Simulation summary

- hexagonal BTO (#194), hydrogen atom occupying an oxygen lattice site (site 1 of 2), on 1 of 18 sublattice sites: r²SCAN net magnetic moment of the simulation cell (spin only) 0.920 μB, largest on-site spin moment 0.193 μB
- yttrium oxychloride (#166), nitrogen atom occupying an oxygen lattice site, on 1 of 8 sublattice sites: LDA net magnetic moment of the simulation cell (spin only) 1 μB, largest on-site spin moment 0.747 μB
- GeMg2O6Si (#14), neutral silicon-site vacancy, calculated in a cell of 40 atoms: r2SCAN+D3(BJ) net magnetic moment of the simulation cell (spin only) 4 μB, largest on-site spin moment 0.562 μB
- O6ScTi2V (#146), neutral titanium-site vacancy (site 2 of 2), calculated in a cell of 40 atoms: HSE03 net magnetic moment of the simulation cell (spin only) 12 μB, largest on-site spin moment 2.114 μB
- Cd2HgS6Zn3 (#156), indium atom occupying a zinc lattice site (site 1 of 3), on 1 of 12 sublattice sites: r²SCAN (remark: doubtful: the moment doesn't fit the electron count, so bands are partly filled on this k-mesh) net magnetic moment of the simulation cell (spin only) 0.556 μB, largest on-site spin moment 0.089 μB
- MnNa2Se4Sn (#82), aluminum atom occupying a manganese lattice site, on 1 of 4 sublattice sites: r²SCAN (remark: doubtful: the moment doesn't fit the electron count, so bands are partly filled on this k-mesh) net magnetic moment of the simulation cell (spin only) 4.25 μB, largest on-site spin moment 4.445 μB
- InNOZn (#29), neutral indium-site vacancy, calculated in a cell of 32 atoms: r2SCAN+D3(BJ) net magnetic moment of the simulation cell (spin only) 3 μB, largest on-site spin moment 0.704 μB
- MoO5Sr2 (#12), yttrium atom occupying a strontium lattice site (6-fold site), on 1 of 8 sublattice sites: r²SCAN net magnetic moment of the simulation cell (spin only) 1 μB, largest on-site spin moment 0.413 μB
- Ta2W2O11 (R-3m), Hf substituting for Ta, 1 in 4: r2SCAN+D3(BJ) net magnetic moment of the simulation cell (spin only) 1 μB, largest on-site spin moment 0.266 μB
- potassium uranate (#139), vanadium atom occupying a uranium lattice site, x_V = 11.1%: r²SCAN net magnetic moment of the simulation cell (spin only) 1 μB, largest on-site spin moment 0.105 μB
- Tl2MnCl2Br4 (I4/mmm), neutral Br vacancy, 36-atom cell: r²SCAN net magnetic moment of the simulation cell (spin only) 13 μB, largest on-site spin moment 3.706 μB
- As6Ga5In2Sb (#8), neutral hydrogen interstitial defect, calculated in a cell of 42 atoms: PBEsol (remark: doubtful) net magnetic moment of the simulation cell (spin only) 0.340 μB, largest on-site spin moment 0.016 μB
- KLaO6Ti2 (#123), nitrogen atom occupying an oxygen lattice site (site 2 of 3), x_N = 8.33%: PBEsol net magnetic moment of the simulation cell (spin only) 1.001 μB, largest on-site spin moment 0.453 μB
- B2CoGaO6 (#148), tin atom occupying a gallium lattice site, on 1 of 4 sublattice sites: r²SCAN (remark: doubtful: the cells may be in different spin or electronic states, so their differences needn't come from the stated change) net magnetic moment of the simulation cell (spin only) 15 μB, largest on-site spin moment 3.037 μB
- alpha-PbO2 (Pbcn), Co substituting for Pb, 1 in 8: r2SCAN+rVV10 net magnetic moment of the simulation cell (spin only) 4.969 μB, largest on-site spin moment 3.126 μB
- GaInN2 (#9), cadmium atom occupying an indium lattice site (site 1 of 2), on 1 of 12 sublattice sites: N12 (remark: doubtful: the moment doesn't fit the electron count, so bands are partly filled on this k-mesh) net magnetic moment of the simulation cell (spin only) 0.515 μB, largest on-site spin moment 0.096 μB
- Sc5In3N8 (P4mm), Pb substituting for In (site 2 of 3), 16.7% Pb: TASK (remark: doubtful) net magnetic moment of the simulation cell (spin only) 0.250 μB, largest on-site spin moment 0.094 μB
- InN (F-43m), Ni substituting for In, 3.7% Ni: PBEsol (remark: doubtful: the moment doesn't fit the electron count, so bands are partly filled on this k-mesh) net magnetic moment of the simulation cell (spin only) 2.75 μB, largest on-site spin moment 1.509 μB
- M'-LuTaO4 (P2/c), Ce substituting for Lu, 1 in 4: PBEsol+U net magnetic moment of the simulation cell (spin only) 1 μB, largest on-site spin moment 0.977 μB
- CoIn (P6/mmm), Zn substituting for In (site 2 of 2), 1 in 18: r²SCAN (remark: doubtful) net magnetic moment of the simulation cell (spin only) 28.87 μB
- CsF7Y2 (#65), neutral fluorine-site vacancy (site 2 of 3), calculated in a cell of 40 atoms: r²SCAN net magnetic moment of the simulation cell (spin only) 1 μB, largest on-site spin moment 0.055 μB
- AlF6Fe (#148), neutral aluminum-site vacancy, calculated in a cell of 32 atoms: mBEEF net magnetic moment of the simulation cell (spin only) 17 μB, largest on-site spin moment 4.333 μB
- BaNiO2 (#63), indium atom occupying a nickel lattice site, on 1 of 8 sublattice sites: r²SCAN net magnetic moment of the simulation cell (spin only) 0.999 μB, largest on-site spin moment 0.530 μB
- Mg6TiO8 (Fm-3m), Na substituting for Mg, 1 in 24: PBEsol net magnetic moment of the simulation cell (spin only) 0.921 μB, largest on-site spin moment 0.065 μB
- TlSe-type GaInTe2 (#140), cobalt atom occupying an indium lattice site, on 1 of 8 sublattice sites: PBEsol (remark: doubtful: the run may have ended in a false, metastable or unconverged electronic or spin state) net magnetic moment of the simulation cell (spin only) 2.006 μB, largest on-site spin moment 2.061 μB
- F2NP (#36), molybdenum atom occupying a phosphorus lattice site, on 1 of 8 sublattice sites: SOGGA net magnetic moment of the simulation cell (spin only) 1.001 μB, largest on-site spin moment 0.748 μB
- PtS6Se2Sn3 (#156), antimony atom occupying a selenium lattice site (next to 3 Pt), on 1 of 6 sublattice sites: LDA (remark: doubtful) net magnetic moment of the simulation cell (spin only) 0.000 μB, largest on-site spin moment 0.000 μB
- LiMnPO5 (P-1), neutral Mn-on-Li antisite, 32-atom cell: AM05+U net magnetic moment of the simulation cell (spin only) 4 μB, largest on-site spin moment 4.606 μB
- Si2Sn (#10), nitrogen atom occupying a silicon lattice site (site 2 of 4), on 1 of 16 sublattice sites: GAM (remark: doubtful: the moment doesn't fit the electron count, so bands are partly filled on this k-mesh) net magnetic moment of the simulation cell (spin only) 0.723 μB, largest on-site spin moment 0.160 μB
- MgLa2GeO6 (R-3), neutral Mg-on-La antisite, 30-atom cell: WC net magnetic moment of the simulation cell (spin only) 1 μB, largest on-site spin moment 0.135 μB
- Br6GaRb (#1), tellurium atom occupying a bromine lattice site (site 3 of 6), on 1 of 18 sublattice sites: PBEsol net magnetic moment of the simulation cell (spin only) 1 μB, largest on-site spin moment 0.410 μB
- Ga2S2Se (#109), mercury atom occupying a gallium lattice site, on 1 of 12 sublattice sites: PBEsol (remark: doubtful) net magnetic moment of the simulation cell (spin only) 0.231 μB, largest on-site spin moment 0.054 μB